Computed values

Calculations on orthorhombic Mo3AlGa2Sb3 (space group Fmm2, #42) with r2SCAN yield a density of states within about 0.4 eV of the Fermi level of 0.171 states/eV per atom, a highest zone-centre vibration of the computed cell of 328.5 cm⁻¹ and an energy of mixing from MoAlSb and MoGaSb in the I4mm structure of 1.879 meV/atom.
Calculations on tetragonal FeSnSi (space group I4/mmm, #139) with WC yield a density of states within about 0.4 eV of the Fermi level of 0.603 states/eV per atom, a spin polarisation near the Fermi level of 24.07 % and a largest spin moment on one atom of 0.358 μB.
Calculations on trigonal TiTa2Nb3N6 (space group P3m1, #156) with LDA yield a density of states within about 0.4 eV of the Fermi level of 0.300 states/eV per atom.
Calculations on tetragonal Ni2AlGe (space group P4/mmm, #123) with r²SCAN-L yield a density of states within about 0.4 eV of the Fermi level of 0.372 states/eV per atom.
Calculations on trigonal Mn2NiPt9 (space group P-3m1, #164) (+0.8% biaxial strain in the (0001) plane) with WC yield a density of states within about 0.4 eV of the Fermi level of 1.100 states/eV per atom, a spin polarisation near the Fermi level of 1.49 % and a largest spin moment on one atom of 3.702 μB.
With r²SCAN+SOC, we obtain for tetragonal Sc3Ir2Tl (space group P4/mmm, #123) a density of states within about 0.4 eV of the Fermi level of 0.411 states/eV per atom.
With SOGGA, we obtain for Zn5Ag3Al4 (space group Cm) a density of states within about 0.4 eV of the Fermi level of 0.264 states/eV per atom.
Calculations on monoclinic AgAu3Sn (space group Cm, #8) with r2SCAN yield a density of states within about 0.4 eV of the Fermi level of 0.291 states/eV per atom, a highest zone-centre vibration of the computed cell of 126.1 cm⁻¹ and an energy of mixing from Ag4Sn and Au4Sn in the I4/m structure of -34.39 meV/atom.
Calculations on monoclinic Ca3Fe2CuO6 (space group C2/m, #12) with LDA yield a density of states within about 0.4 eV of the Fermi level of 0.486 states/eV per atom, a spin polarisation near the Fermi level of -63.52 % and a largest spin moment on one atom of 2.608 μB.
Calculations on trigonal BaSr2ZrAl2O9 (space group P-3m1, #164) (+1% biaxial strain in the (0001) plane, other dimensions held) with r2SCAN yield a density of states within about 0.4 eV of the Fermi level of 0.622 states/eV per atom, an energy relative to the unstrained cell of 2.895 meV/atom and a mean in-plane stress, positive in tension of 3.649 GPa.
With HSE12s, we obtain for monoclinic ordered Cd0.5Zn1.5AuAg3 (space group C2/m, #12) a density of states within about 0.4 eV of the Fermi level of 0.230 states/eV per atom.
Calculations on CaMg2PdPt (space group Cmcm) with HSE06 yield a density of states within about 0.4 eV of the Fermi level of 0.300 states/eV per atom and an energy of mixing from CaMg2Pt2 and CaMg2Pd2 in the I4/mmm structure of -1.809 meV/atom.